Computed values

Calculations on the (10-10) surface of Sc2FeCo3 (space group P63/mmc) (4.2 Å film) with GGA-PBEsol yield a mean density of states in a window of roughly ±0.2 eV centred on E_F of 1.333 states/eV per atom, a spin polarization near the Fermi level of -52.85 % and a maximum atom-resolved spin moment of 2.195 Bohr magnetons.

Calculations on a (100)-oriented surface of SrPtZn (space group P4/nmm, #129) (slab thickness = 4.3 Å) with r2SCAN+SOC yield a mean density of states in a window of roughly ±0.2 eV centred on E_F of 0.303 states/eV per atom.

With r2SCAN+rVV10, we obtain for a tin atom occupying an arsenic lattice site (SnAs) in Cd₃AsI₃ (space group Pm, #6) (site fraction 1/4) (remark: doubtful: it includes the strain energy of another functional's geometry) a substitutional energy of 1.8 eV.

With HSE, we obtain for a neutral Te vacancy (next to 1 Mg and 3 Zn) in MgZnTe2 (space group Pnma) (32-atom cell) a theoretical widest gap in the density of states around E_F of 2.229 eV and a theoretical E_LUMO − E_HOMO of 2.229 eV.

With HSE, we obtain for a nitrogen atom occupying a phosphorus lattice site (NP) in rock-salt indium phosphide (site fraction 1/16) (remark: doubtful) a substitutional energy of 1.3 eV.

Calculations on a (112̄0)-oriented surface of Mg₂Au₄AgAl (space group R3̄m, #166) (slab thickness = 6.8 Å) with r²SCAN yield a mean density of states in a window of roughly ±0.2 eV centred on E_F of 0.365 states/eV per atom.

With HISS, we obtain for the (100) surface of UNCl (space group P4/nmm) (3.8 Å film) (remark: doubtful) an electron affinity χ of 2.6 eV.

Calculations on a (112̄0)-oriented surface of MnCu₃Al₆ (space group P3m1, #156) (slab thickness = 6.1 Å) with HSE12s (remark: doubtful: it includes the strain energy of another functional's geometry) yield a surface formation energy of 0.9 J m-2.

Calculations on yttrium(III) telluride (space group Fddd, #70) with r2SCAN+SOC (remark: doubtful: it includes the strain energy of another functional's geometry) yield a formation energy per atom of -1.7 eV/atom.

Calculations on a (112̄0)-oriented surface of Rh₃Co₄ (space group R3̄m, #166) (slab thickness = 5.2 Å) with LDA yield a magnetization M of 1.4 μB per atom.

With r²SCAN, we obtain for a (0001)-oriented surface of nickel selenide (space group P6₃/m, #176) (slab thickness = 7.5 Å) a mean density of states in a window of roughly ±0.2 eV centred on E_F of 0.757 states/eV per atom.

Calculations on Hf2Ti2SSe7 (space group P3m1) with r²SCAN (remark: doubtful: the average over energy may be far from the value at the Fermi level itself, and can even change the other way) yield a mean density of states in a window of roughly ±0.4 eV centred on E_F of 0.189 states/eV per atom.

With MACE-MPA-0 (machine-learned potential), we obtain for Co₃PdFe (space group Cmcm, #63) a Θ_D (elastic) of 359.4 K.

Calculations on a lanthanum atom occupying a barium lattice site (LaBa) in Ba₂ThAg₂Se₅ (space group C2/m, #12) (site fraction 1/6) with r²SCAN yield a lattice parameter a of 14.31 Å, a lattice parameter b of 4.360 Å, a cell parameter along the c axis of 10.35 Å, a ⟨d⟩ from the doped site to its 7 NNs of 3.191 Å and a change in average atomic volume of -2.507 %.

With GGA-PBEsol, we obtain for a neutral vacancy on the gold sublattice (VAu) in AuCu₃ (space group P6₃/mmc, #194) (Au-rich environment, 24 atoms per supercell) (remark: doubtful) an E_form of 1.7 eV.

Calculations on a sheet of SnZnS2 (space group P63mc) (1 layer) with LDA (remark: doubtful) yield an electron affinity χ of 3.5 eV.

Calculations on a neutral B-on-Ga antisite (3-fold site) in GaB3N2P2 (space group Cm) (32-atom cell, from the pure elements) with rVV10 yield an E_form of -0.1 eV.

Calculations on a neutral vacancy on the zirconium sublattice (VZr) in Zr₂Ta₃WC₆ (space group P3̄m1, #164) (36 atoms/cell) with BEEF-vdW yield a mean density of states in a window of roughly ±0.4 eV centred on E_F of 0.258 states/eV per atom.

With GGA-PBEsol, we obtain for Sb substituting for Pd in MoSi2-type Ti2Pd (space group I4/mmm) (1 in 9) a substitutional energy of 0.6 eV.

Calculations on a neutral Te-on-Hg antisite in KNaHgTe2 (space group I-4m2) (25-atom cell) with DSH yield a theoretical widest gap in the density of states around E_F of 1.735 eV and a theoretical E_LUMO − E_HOMO of 1.735 eV.

With SCAN+rVV10, we obtain for Ga₆AlSn (space group P4/mmm, #123) (remark: doubtful) a mean density of states in a window of roughly ±0.4 eV centred on E_F of 0.443 states/eV per atom.

Calculations on a (110)-oriented surface of TiW₄ (space group I4/m, #87) (slab thickness = 10.0 Å) with r2SCAN+rVV10 yield a mean density of states in a window of roughly ±0.2 eV centred on E_F of 0.849 states/eV per atom.

With r²SCAN, we obtain for neutral antisite vanadium on the tellurium sublattice in a sheet of Hf₂VS₄Te₂ (vs. pure elements, 27 atoms/cell) an E_form of 2.5 eV.

With HSE, we obtain for Ga₂Al₃N₄P (space group I4̄m2, #119) a theoretical widest gap in the density of states around E_F of 0.788 eV and a theoretical E_LUMO − E_HOMO of 0.788 eV.